{"compound": "the aqueous cleavage of the Si-Cl bond of Si(SiH3)3-Cl (a cluster model of silicon after a halogen's etch) by F⁻", "system": "3 further explicit waters, etchant at 1 mol/L, associative path", "method": "ωB97M-V/SMD//B3LYP-D4", "remark": "this method missed its lab check; rough, as its top isn't a saddle", "gas-phase electronic component of the free-energy barrier at 25 °C [kJ mol⁻¹]": -83.7, "contribution of implicit solvation to the free energy of activation at 25 °C [kJ mol⁻¹]": 49.0, "ΔZPVE term in ΔG‡ (25 °C) [kJ mol⁻¹]": 9.5, "ΔH_therm contribution to ΔG‡(25 °C) [kJ mol⁻¹]": 0.7, "entropy correction (-TΔS) to the Gibbs activation energy at 25 °C [kJ mol⁻¹]": 54.0}
{"compound": "the aqueous cleavage of the Ga-O bond of Ga(OH)2(H2O)-OGa(OH)2(H2O) (a cluster model of Ga2O3) by acetic acid", "system": "3 further explicit waters, etchant at 1 mol/L, a path on which the metal first binds the new group", "method": "ωB97M-V/SMD//B3LYP-D4", "remark": "this method missed its lab check; the metal has fewer neighbors than in many solids, so may react far more easily than its film; the metal may hold too few waters; ωB97M-V's barriers on metals are below measured ones; forms with a further bridge, which can be much lower, were left out", "gas-phase electronic component of the free-energy barrier at 25 °C [kJ mol⁻¹]": 62.3, "contribution of implicit solvation to the free energy of activation at 25 °C [kJ mol⁻¹]": -0.7, "ΔZPVE term in ΔG‡ (25 °C) [kJ mol⁻¹]": -8.8, "ΔH_therm contribution to ΔG‡(25 °C) [kJ mol⁻¹]": -1.9, "entropy correction (-TΔS) to the Gibbs activation energy at 25 °C [kJ mol⁻¹]": 3.4}
{"compound": "Ta–O bond cleavage in TaO(OH)2-OTaO(OH)2 (Ta2O5 cluster model) by HF2⁻ and NH4⁺ in aqueous solution", "system": "3 more waters included explicitly, 1 mol dm⁻³ etchant with its components already associated, metal first takes up the new ligand", "method": "ωB97M-V/SMD//B3LYP-D4", "remark": "this method missed its lab check; rough, as its top isn't a saddle; the metal has fewer neighbors than in many solids, so may react far more easily than its film; the metal may hold too few waters; ωB97M-V's barriers on metals are below measured ones; forms with a further bridge, which can be much lower, were left out", "gas-phase electronic component of the free-energy barrier at 25 °C [kJ mol⁻¹]": 54.1, "contribution of implicit solvation to the free energy of activation at 25 °C [kJ mol⁻¹]": 16.1, "ΔZPVE term in ΔG‡ (25 °C) [kJ mol⁻¹]": -3.6, "ΔH_therm contribution to ΔG‡(25 °C) [kJ mol⁻¹]": 0.5, "entropy correction (-TΔS) to the Gibbs activation energy at 25 °C [kJ mol⁻¹]": -3.8}
{"compound": "aqueous Sc(OH)F(H2O)-NHSc(OH)2(H2O) + HF2⁻ reaction (Sc–N cleavage, ScN cluster model)", "system": "with 3 extra explicit water molecules and 1 M etchant, route where the new group first attaches to the metal", "method": "ωB97M-V/SMD//B3LYP-D4", "remark": "this method missed its lab check; the metal has fewer neighbors than in many solids, so may react far more easily than its film; the metal may hold too few waters; ωB97M-V's barriers on metals are below measured ones; forms with a further bridge, which can be much lower, were left out", "gas-phase electronic component of the free-energy barrier at 25 °C [kJ mol⁻¹]": 82.6, "contribution of implicit solvation to the free energy of activation at 25 °C [kJ mol⁻¹]": -28.6, "ΔZPVE term in ΔG‡ (25 °C) [kJ mol⁻¹]": -9.3, "ΔH_therm contribution to ΔG‡(25 °C) [kJ mol⁻¹]": -1.7, "entropy correction (-TΔS) to the Gibbs activation energy at 25 °C [kJ mol⁻¹]": 5.6}
{"compound": "the aqueous cleavage of the Mo-O bond of MoO2(OH)-OMoO2OH (a cluster model of MoO3) by HBr", "system": "3 further explicit waters, etchant at 1 mol/L, its parts already together, a path on which the metal first binds the new group", "method": "ωB97M-V/SMD//B3LYP-D4", "remark": "this method missed its lab check; the vibrations don't confirm a saddle; the metal has fewer neighbors than in many solids, so may react far more easily than its film; the metal may hold too few waters; ωB97M-V's barriers on metals are below measured ones; forms with a further bridge, which can be much lower, were left out", "gas-phase electronic component of the free-energy barrier at 25 °C [kJ mol⁻¹]": 20.8, "contribution of implicit solvation to the free energy of activation at 25 °C [kJ mol⁻¹]": 17.7, "ΔZPVE term in ΔG‡ (25 °C) [kJ mol⁻¹]": 0.6, "entropy correction (-TΔS) to the Gibbs activation energy at 25 °C [kJ mol⁻¹]": 8.1}
{"compound": "aqueous cleavage of the Hf-O bond of Hf(OH)3-OAl(OH)2(H2O) (a cluster model of doped or mixed HfO2) by water", "system": "hydrolysis in pure water, 3 additional explicit water molecules", "method": "ωB97M-V/SMD//B3LYP-D4", "remark": "this method missed its lab check; the metal has fewer neighbors than in many solids, so may react far more easily than its film; the metal may hold too few waters; ωB97M-V's barriers on metals are below measured ones; forms with a further bridge, which can be much lower, were left out", "gas-phase electronic component of the free-energy barrier at 25 °C [kJ mol⁻¹]": 57.7, "contribution of implicit solvation to the free energy of activation at 25 °C [kJ mol⁻¹]": -20.8, "ΔZPVE term in ΔG‡ (25 °C) [kJ mol⁻¹]": 9.7, "ΔH_therm contribution to ΔG‡(25 °C) [kJ mol⁻¹]": -6.5, "entropy correction (-TΔS) to the Gibbs activation energy at 25 °C [kJ mol⁻¹]": 14.9}
{"compound": "Si-O scission by HF2⁻(aq) in Si(OH)3-OTi(OH)3 (Ti silicate cluster)", "system": "3 extra explicit H2O, [etchant] = 1 M, associative pathway", "method": "ωB97M-V/SMD//B3LYP-D4", "remark": "this method missed its lab check; the metal has fewer neighbors than in many solids, so may react far more easily than its film; the metal may hold too few waters; forms with a further bridge, which can be much lower, were left out", "gas-phase electronic component of the free-energy barrier at 25 °C [kJ mol⁻¹]": -14.3, "contribution of implicit solvation to the free energy of activation at 25 °C [kJ mol⁻¹]": 44.9, "ΔZPVE term in ΔG‡ (25 °C) [kJ mol⁻¹]": 0.9, "ΔH_therm contribution to ΔG‡(25 °C) [kJ mol⁻¹]": -2.1, "entropy correction (-TΔS) to the Gibbs activation energy at 25 °C [kJ mol⁻¹]": 5.3}
{"compound": "aqueous cleavage of the Si-Ge bond of Si(OH)2-Ge on an edge of a ten-atom cage cut from silicon and capped with H, as on a (100) face, with Si elsewhere (a cluster model of SiGe) by HF2⁻", "system": "3 extra explicit H2O, [etchant] = 1 M, associative pathway", "method": "ωB97M-V/SMD//B3LYP-D4", "remark": "this method missed its lab check; ωB97M-V's barriers for Ge and SiGe are far above those from measured etch rates", "gas-phase electronic component of the free-energy barrier at 25 °C [kJ mol⁻¹]": -133.0, "contribution of implicit solvation to the free energy of activation at 25 °C [kJ mol⁻¹]": 105.1, "ΔZPVE term in ΔG‡ (25 °C) [kJ mol⁻¹]": 11.1, "ΔH_therm contribution to ΔG‡(25 °C) [kJ mol⁻¹]": -1.0, "entropy correction (-TΔS) to the Gibbs activation energy at 25 °C [kJ mol⁻¹]": 56.9}
{"compound": "Si–O scission in Si(OH)2F-OH(aq) by F⁻(aq)", "system": "3 extra explicit H2O, [etchant] = 1 M, associative pathway", "method": "ωB97M-V/SMD//B3LYP-D4", "remark": "this method missed its lab check", "gas-phase electronic component of the free-energy barrier at 25 °C [kJ mol⁻¹]": -77.8, "contribution of implicit solvation to the free energy of activation at 25 °C [kJ mol⁻¹]": 75.2, "ΔZPVE term in ΔG‡ (25 °C) [kJ mol⁻¹]": 13.3, "ΔH_therm contribution to ΔG‡(25 °C) [kJ mol⁻¹]": -9.1, "entropy correction (-TΔS) to the Gibbs activation energy at 25 °C [kJ mol⁻¹]": 73.1}
{"compound": "Sn-O bond breaking by H2O in the water-solvated Sn(OH)-OSnOH cluster model of SnO", "system": "hydrolysis in pure water, 3 additional explicit water molecules", "method": "ωB97M-V/SMD//B3LYP-D4", "remark": "this method missed its lab check; rough, as its top isn't a saddle; the metal has fewer neighbors than in many solids, so may react far more easily than its film; the metal may hold too few waters; ωB97M-V's barriers on metals are below measured ones; forms with a further bridge, which can be much lower, were left out", "gas-phase electronic component of the free-energy barrier at 25 °C [kJ mol⁻¹]": 36.4, "contribution of implicit solvation to the free energy of activation at 25 °C [kJ mol⁻¹]": 0.3, "ΔZPVE term in ΔG‡ (25 °C) [kJ mol⁻¹]": -10.3, "ΔH_therm contribution to ΔG‡(25 °C) [kJ mol⁻¹]": 1.6, "entropy correction (-TΔS) to the Gibbs activation energy at 25 °C [kJ mol⁻¹]": -4.9}
{"compound": "B–O bond cleavage in B(OH)2-OSi(OH)3 (a borosilicate glass cluster model) by HF2⁻ in aqueous solution", "system": "4 extra explicit H2O, [etchant] = 1 M, associative pathway", "method": "ωB97M-V/SMD//B3LYP-D4", "remark": "this method missed its lab check", "gas-phase electronic component of the free-energy barrier at 25 °C [kJ mol⁻¹]": -80.1, "contribution of implicit solvation to the free energy of activation at 25 °C [kJ mol⁻¹]": 42.3, "ΔZPVE term in ΔG‡ (25 °C) [kJ mol⁻¹]": 14.7, "ΔH_therm contribution to ΔG‡(25 °C) [kJ mol⁻¹]": -5.8, "entropy correction (-TΔS) to the Gibbs activation energy at 25 °C [kJ mol⁻¹]": 66.4}
{"compound": "aqueous cleavage of the Si-O bond of Si(OH)3-OB(OH)3⁻ (a cluster model of borosilicate glass) by HO2⁻ (keeping its O-O bond)", "system": "3 extra explicit H2O, [etchant] = 1 M, associative pathway", "method": "ωB97M-V/SMD//B3LYP-D4", "remark": "this method missed its lab check; continuum solvation is poor at so high a charge", "gas-phase electronic component of the free-energy barrier at 25 °C [kJ mol⁻¹]": 201.9, "contribution of implicit solvation to the free energy of activation at 25 °C [kJ mol⁻¹]": -207.7, "ΔZPVE term in ΔG‡ (25 °C) [kJ mol⁻¹]": 8.5, "ΔH_therm contribution to ΔG‡(25 °C) [kJ mol⁻¹]": -5.5, "entropy correction (-TΔS) to the Gibbs activation energy at 25 °C [kJ mol⁻¹]": 66.0}
{"compound": "HF2⁻-induced rupture of the Si–O linkage of Si(OH)F2-OH in aqueous medium", "system": "3 extra explicit H2O, [etchant] = 1 M, associative pathway", "method": "ωB97M-V/SMD//B3LYP-D4", "remark": "this method missed its lab check", "gas-phase electronic component of the free-energy barrier at 25 °C [kJ mol⁻¹]": 21.4, "contribution of implicit solvation to the free energy of activation at 25 °C [kJ mol⁻¹]": 16.8, "ΔZPVE term in ΔG‡ (25 °C) [kJ mol⁻¹]": -6.6, "ΔH_therm contribution to ΔG‡(25 °C) [kJ mol⁻¹]": 2.9, "entropy correction (-TΔS) to the Gibbs activation energy at 25 °C [kJ mol⁻¹]": -7.3}
{"compound": "Zr-O bond breaking by HF(aq) in ZrO2 modeled as a Zr(OH)3-OZr(OH)3 cluster", "system": "with 6 extra explicit water molecules and 1 M etchant, route where the new group first attaches to the metal", "method": "ωB97M-V/SMD//B3LYP-D4", "remark": "this method missed its lab check; the vibrations don't confirm a saddle; the metal has fewer neighbors than in many solids, so may react far more easily than its film; the metal may hold too few waters; ωB97M-V's barriers on metals are below measured ones; forms with a further bridge, which can be much lower, were left out", "gas-phase electronic component of the free-energy barrier at 25 °C [kJ mol⁻¹]": 47.0, "contribution of implicit solvation to the free energy of activation at 25 °C [kJ mol⁻¹]": 1.3, "ΔZPVE term in ΔG‡ (25 °C) [kJ mol⁻¹]": -2.0, "ΔH_therm contribution to ΔG‡(25 °C) [kJ mol⁻¹]": -1.4, "entropy correction (-TΔS) to the Gibbs activation energy at 25 °C [kJ mol⁻¹]": 1.5}
{"compound": "aqueous cleavage of the In-O bond of In(OH)2(H2O)-OGa(OH)2(H2O) (a cluster model of an oxide of In, Ga, Zn or Sn, such as IGZO or ITO) by oxalic acid", "system": "with 3 extra explicit water molecules and 1 M etchant, route where the new group first attaches to the metal", "method": "ωB97M-V/SMD//B3LYP-D4", "remark": "this method missed its lab check; the metal has fewer neighbors than in many solids, so may react far more easily than its film; the metal may hold too few waters; ωB97M-V's barriers on metals are below measured ones; forms with a further bridge, which can be much lower, were left out", "gas-phase electronic component of the free-energy barrier at 25 °C [kJ mol⁻¹]": 75.9, "contribution of implicit solvation to the free energy of activation at 25 °C [kJ mol⁻¹]": -18.7, "ΔZPVE term in ΔG‡ (25 °C) [kJ mol⁻¹]": -1.2, "entropy correction (-TΔS) to the Gibbs activation energy at 25 °C [kJ mol⁻¹]": 7.6}
{"compound": "aqueous oxidation of the Ge-Ge bond of GeH-Ge at a corner of a ten-atom cage cut from germanium and capped with H, as on a (111) face (a cluster model of germanium) by H2O2", "system": "etchant conc. 1 M, single-step oxidation, 3 added explicit H₂O", "method": "ωB97M-V/SMD//B3LYP-D4", "remark": "this method missed its lab check; B3LYP-D4 and ωB97M-V disagree, so the saddle may be misplaced; probably too high, as this functional overestimates saddles with a long O-O bond; ωB97M-V's barriers for Ge and SiGe are far above those from measured etch rates", "gas-phase electronic component of the free-energy barrier at 25 °C [kJ mol⁻¹]": 77.3, "contribution of implicit solvation to the free energy of activation at 25 °C [kJ mol⁻¹]": 49.3, "ΔZPVE term in ΔG‡ (25 °C) [kJ mol⁻¹]": -3.6, "ΔH_therm contribution to ΔG‡(25 °C) [kJ mol⁻¹]": 2.0, "entropy correction (-TΔS) to the Gibbs activation energy at 25 °C [kJ mol⁻¹]": 50.7}
{"compound": "Sn-O bond breaking by H3PO4(aq) in SnO2 modeled as a SnF3-OSn(OH)3 cluster", "system": "with 3 extra explicit water molecules and 1 M etchant, route where the new group first attaches to the metal", "method": "ωB97M-V/SMD//B3LYP-D4", "remark": "this method missed its lab check; rough, as its top isn't a saddle; the metal has fewer neighbors than in many solids, so may react far more easily than its film; the metal may hold too few waters; ωB97M-V's barriers on metals are below measured ones; forms with a further bridge, which can be much lower, were left out", "gas-phase electronic component of the free-energy barrier at 25 °C [kJ mol⁻¹]": 49.2, "contribution of implicit solvation to the free energy of activation at 25 °C [kJ mol⁻¹]": 22.3, "ΔZPVE term in ΔG‡ (25 °C) [kJ mol⁻¹]": -1.7, "ΔH_therm contribution to ΔG‡(25 °C) [kJ mol⁻¹]": -2.1, "entropy correction (-TΔS) to the Gibbs activation energy at 25 °C [kJ mol⁻¹]": 4.6}